[r2SCAN] InGa2B2P5 (R3m): calculated smallest direct gap = 0.385 eV
[r2SCAN] double perovskite AlH6K2Li, -0.8% biaxial strain in the (001) plane (remark: without LO-TO splitting): top zone-centre optical mode = 1526 cm⁻¹